DFT-HSE06 predicts that PuIn3 intermetallic (Pm-3m) (remark: not the ground state; doubtful) has a magnetization M of 1.4 Bohr magnetons per atom.
DFT-PBEsol predicts that Fe3Pb4 (C2/m) has a magnetization M of 0.0 Bohr magnetons per atom.
SOGGA predicts that Mn2FeCoC4 (manganese iron cobalt carbide) (I-4) (ε_[001] = -1.2%, uniaxial) has a magnetization M of 0.1 Bohr magnetons per atom.
DFT-PBEsol gives Mn3NbCd8 intermetallic (P3m1) (at 10 GPa) a magnetization M of 0.7 Bohr magnetons per atom.
OFR2 gives Cr4ZrSe8 (chromium zirconium selenide) (P-3m1) a magnetization M of 0.9 Bohr magnetons per atom.
TASK predicts that CsVSb (cesium vanadium antimonide) (P4/nmm) has a magnetization M of 0.0 Bohr magnetons per atom.
DFT-r2SCAN predicts that PdPt2Ni4 intermetallic (C2/m) has a magnetization M of 0.6 Bohr magnetons per atom.
DFT-PBEsol predicts that Fe13Ge3 (iron germanide) (Pm-3m) (ε_[111] = +3%, uniaxial) has a magnetization M of 1.6 Bohr magnetons per atom.
DFT (LDA) predicts that VReFe4 intermetallic (F-43m) (ε_biax = +2% in the (001) plane) has a magnetization M of 0.5 Bohr magnetons per atom.
DFT-r2SCAN gives Zr2FeAl3 intermetallic (R-3m) (ferromagnetic alignment) a magnetization M of 0.3 Bohr magnetons per atom.
SCAN predicts that SrScFe4Ge4 (strontium scandium iron germanide) (C2/m) has a magnetization M of 0.9 Bohr magnetons per atom.
PBEsol+D3(BJ) predicts that UPdSb2 (uranium palladium antimonide) (P4/nmm) has a magnetization M of 0.0 Bohr magnetons per atom.
DFT (LDA) predicts that Li4FeP2 (lithium iron phosphide) (Immm) has a magnetization M of 0.4 Bohr magnetons per atom.
vdW-DF predicts that Pb2FeMoO6 (lead iron molybdenum oxide) (P4/mmm) has a magnetization M of 0.3 Bohr magnetons per atom.
DFT-HSE06 predicts that Pt2FeNi intermetallic (Imm2) has a magnetization M of 1.3 Bohr magnetons per atom.
DFT-r2SCAN predicts that RuCo2Ni intermetallic (Cm) (at 16 GPa) has a magnetization M of 1.1 Bohr magnetons per atom.